DFT results

crystal  method  remark  energy of the defect at the boundary minus that of the same defect in bulk NiAl [eV]
diffusion of the pair of substitutional Pd and a vacancy on Ni sites along the Σ5 (310)[001] symmetric tilt grain boundary in CsCl-type NiAl  RPBE  not checked against measurements  -0.69